* Mo2GeSi3 (Amm2), (010) surface, 4.6 Å film: GGA-PBEsol mean distance to the closest neighbouring atom 2.520 Å, vertical distance between the film's topmost and bottommost nuclei 2.776 Å, minimum nearest-neighbour distance 2.487 Å
* NaLuO2 (001) surface (No. 141), 7.5 Å film: GGA-PBE mean distance to the closest neighbouring atom 2.185 Å, vertical distance between the film's topmost and bottommost nuclei 5.669 Å, minimum nearest-neighbour distance 2.069 Å
* ScInAlN3 (11-20) surface (No. 156), 9.4 Å film: GGA-PBEsol mean distance to the closest neighbouring atom 2.053 Å, vertical distance between the film's topmost and bottommost nuclei 8.059 Å, minimum nearest-neighbour distance 1.889 Å
* ZrCuSi2 (100) surface (No. 129), 7.4 Å film: GGA-PBEsol mean distance to the closest neighbouring atom 2.445 Å, vertical distance between the film's topmost and bottommost nuclei 5.699 Å, minimum nearest-neighbour distance 2.253 Å
* Li4NF (001) surface (No. 88), 4.9 Å film: GGA-PBEsol mean distance to the closest neighbouring atom 1.884 Å, vertical distance between the film's topmost and bottommost nuclei 4.019 Å, minimum nearest-neighbour distance 1.867 Å
* Pt3S2Se4 (C2/m), sheet, 2 layers: PBE+D3(BJ) mean distance to the closest neighbouring atom 2.458 Å, z_max − z_min of the atomic positions 7.620 Å, average interlayer spacing 4.950 Å
* CuSe (copper monoselenide) (No. 129), nanosheet, 3 layers: r²SCAN+D3(BJ) mean distance to the closest neighbouring atom 2.410 Å, z_max − z_min of the atomic positions 13.89 Å, average interlayer spacing 5.401 Å
* TiGeSi (001) surface (No. 15), 8.6 Å film: GGA-PBEsol mean distance to the closest neighbouring atom 2.538 Å, vertical distance between the film's topmost and bottommost nuclei 6.840 Å, minimum nearest-neighbour distance 2.456 Å
* L12 PdAu3 (111) surface, 4.7 Å film: GGA-PBEsol mean distance to the closest neighbouring atom 2.800 Å, vertical distance between the film's topmost and bottommost nuclei 2.428 Å, minimum nearest-neighbour distance 2.800 Å
* hcp gold (0001) surface, 9.6 Å film: GGA-PBEsol mean distance to the closest neighbouring atom 2.865 Å, vertical distance between the film's topmost and bottommost nuclei 7.208 Å, minimum nearest-neighbour distance 2.865 Å
* rock-salt cadmium selenide (110) surface, 4.0 Å film: GGA-PBEsol mean distance to the closest neighbouring atom 2.592 Å, vertical distance between the film's topmost and bottommost nuclei 2.377 Å, minimum nearest-neighbour distance 2.592 Å
* Ti2SiGe (010) surface (No. 187), 7.0 Å film: GGA-PBEsol mean distance to the closest neighbouring atom 2.440 Å, vertical distance between the film's topmost and bottommost nuclei 5.252 Å, minimum nearest-neighbour distance 2.387 Å
* InAl2Sb3 (11-20) surface (No. 156), 6.7 Å film: GGA-PBE mean distance to the closest neighbouring atom 2.718 Å, vertical distance between the film's topmost and bottommost nuclei 5.301 Å, minimum nearest-neighbour distance 2.674 Å
* ThFe2CSi (100) surface (No. 63), 3.9 Å film: GGA-PBEsol mean distance to the closest neighbouring atom 2.015 Å, vertical distance between the film's topmost and bottommost nuclei 2.314 Å, minimum nearest-neighbour distance 1.731 Å
* Al3PAs2 (11-20) surface (No. 156), 4.0 Å film: r²SCAN mean distance to the closest neighbouring atom 2.339 Å, vertical distance between the film's topmost and bottommost nuclei 2.485 Å, minimum nearest-neighbour distance 2.284 Å
* WPt (001) surface (No. 51), 5.0 Å film: GGA-PBE mean distance to the closest neighbouring atom 2.731 Å, vertical distance between the film's topmost and bottommost nuclei 3.038 Å, minimum nearest-neighbour distance 2.731 Å
* TaNbN2, slab model of the (10-10) surface, about 10 Å thick, with P for the outermost N: GGA-PBEsol mean distance to the closest neighbouring atom 2.218 Å, z_max − z_min of the atomic positions 10.46 Å, substituent–host nearest-neighbor distance in the film 2.554 Å
* NiAg (11-20) surface (No. 187), 8.2 Å film: GGA-PBE mean distance to the closest neighbouring atom 2.500 Å, vertical distance between the film's topmost and bottommost nuclei 7.217 Å, minimum nearest-neighbour distance 2.332 Å
* stishovite (silicon dioxide), (001) facet, 4.0 Å film: GGA-PBEsol mean distance to the closest neighbouring atom 1.661 Å, vertical distance between the film's topmost and bottommost nuclei 2.948 Å, minimum nearest-neighbour distance 1.636 Å
* MnFeNi2 (110) surface (No. 99), 5.2 Å film: GGA-PBE mean distance to the closest neighbouring atom 2.454 Å, vertical distance between the film's topmost and bottommost nuclei 4.119 Å, minimum nearest-neighbour distance 2.426 Å
* CuSn4AuBi4 (100) surface (No. 5), 9.9 Å film: GGA-PBE mean distance to the closest neighbouring atom 2.749 Å, vertical distance between the film's topmost and bottommost nuclei 8.622 Å, minimum nearest-neighbour distance 2.645 Å
* In5P3As2 (11-20) surface (No. 160), 6.3 Å film: GGA-PBEsol mean distance to the closest neighbouring atom 2.560 Å, vertical distance between the film's topmost and bottommost nuclei 4.862 Å, minimum nearest-neighbour distance 2.512 Å
* SnSi2 (110) surface (No. 139), 11.8 Å film: GGA-PBEsol mean distance to the closest neighbouring atom 2.631 Å, vertical distance between the film's topmost and bottommost nuclei 9.172 Å, minimum nearest-neighbour distance 2.430 Å
* fcc nickel (111) surface, 8.1 Å film: GGA-PBE mean distance to the closest neighbouring atom 2.467 Å, vertical distance between the film's topmost and bottommost nuclei 6.036 Å, minimum nearest-neighbour distance 2.467 Å
* AlB4As5 (R3m), (11-20) surface, 7.0 Å film: GGA-PBEsol mean distance to the closest neighbouring atom 2.070 Å, vertical distance between the film's topmost and bottommost nuclei 6.693 Å, minimum nearest-neighbour distance 1.991 Å
* NiCo2Si6 (100) surface (No. 71), 7.5 Å film: GGA-PBEsol mean distance to the closest neighbouring atom 2.296 Å, vertical distance between the film's topmost and bottommost nuclei 5.800 Å, minimum nearest-neighbour distance 2.267 Å
* GaAl4P3As2 (100) surface (No. 44), 4.0 Å film: GGA-PBE mean distance to the closest neighbouring atom 2.333 Å, vertical distance between the film's topmost and bottommost nuclei 2.796 Å, minimum nearest-neighbour distance 2.301 Å
* SnPb2Se2Te (100) surface (No. 71), 6.5 Å film: GGA-PBEsol mean distance to the closest neighbouring atom 2.936 Å, vertical distance between the film's topmost and bottommost nuclei 4.584 Å, minimum nearest-neighbour distance 2.833 Å
* BiSbSeTe2 (No. 160), nanosheet, 3 layers: PBE+D3(BJ) mean distance to the closest neighbouring atom 3.010 Å, z_max − z_min of the atomic positions 26.89 Å, average interlayer spacing 9.874 Å
* InAlSb2 (010) surface (No. 8), 11.5 Å film: GGA-PBE mean distance to the closest neighbouring atom 2.861 Å, vertical distance between the film's topmost and bottommost nuclei 9.526 Å, minimum nearest-neighbour distance 2.781 Å
* ZnSiPAs (R3m), (11-20) surface, 3.8 Å film: DFT-LDA mean distance to the closest neighbouring atom 2.210 Å, vertical distance between the film's topmost and bottommost nuclei 2.605 Å, minimum nearest-neighbour distance 2.149 Å
* TiTaSi2 (010) surface (No. 187), 4.4 Å film: GGA-PBEsol mean distance to the closest neighbouring atom 2.554 Å, vertical distance between the film's topmost and bottommost nuclei 2.582 Å, minimum nearest-neighbour distance 2.518 Å